Calculated properties

- P4/nmm ThOSe(001) on Immm Li2PdO2(001): r2SCAN+rVV10 with HSE06 band edges valence offset (film less substrate) -0.545 eV, conduction offset (film less substrate) -2.48 eV
- cubic SrTiO3(100)/rock-salt MgO(100): r2SCAN+rVV10 work of separation 0.751 J/m², shortest distance across 1.93 Å, interface dipole 0.407 eV
- Im-3m Li(110) on P6/mmm TiB2(10-11): r2SCAN+rVV10 work of separation 2.39 J/m², shortest distance across 2.25 Å, contact potential -1.27 eV
- La2SiO5(100)/Bi(0001) interface: r2SCAN+rVV10 spacing 2.82 Å
- Ni3FeSe4 [P-3m1]: r²SCAN energy of formation -0.32 eV per atom
- HfPt2Si [No. 63]: r²SCAN volume 15.9 Å³ per atom
- fcc Ag(100)/cubic Dy2O3(110): r2SCAN+rVV10 (remark: this method failed a lab check: work of separation) work of separation 0.905 J/m²
- orthorhombic CsPbBr3(010) covered by cubic SrO(100): r2SCAN+rVV10 with HSE06 band edges valence offset (film less substrate) -0.640 eV, conduction offset (film less substrate) 2.47 eV
- Fm-3m Al(100) on Cm AlGa3N4(010) [wurtzite (11-20)], fit 2: r2SCAN+rVV10 with HSE06 band edges (remark: this method failed a lab check: a barrier's change between two metals on one substrate) electron barrier 1.17 eV, hole barrier 2.56 eV
- Sr3ZnNb2O9 [P-3m1]: r²SCAN density 5.63 g/cm³, energy above competing phases -6 meV/atom, cohesive energy 6.02 eV/atom [measured: density = 5.667 g/cm³ (1:2 ordered hexagonal perovskite, theoretical density from lattice parameters)]
- cubic CdTe(110) covered by tetragonal Na2HgO2(110): r2SCAN+rVV10 with HSE06 band edges valence offset (film less substrate) -1.25 eV, conduction offset (film less substrate) 0.247 eV
- tetragonal TiH2(101)/trigonal Sb2Te(0001): r2SCAN+rVV10 work of separation 0.749 J/m², shortest distance across 2.50 Å, contact potential -0.364 eV